formula, functional, average Bader charge of Lu [e], average Bader charge of Zn [e]
B2 LuZn, r²SCAN, 1.41, -1.41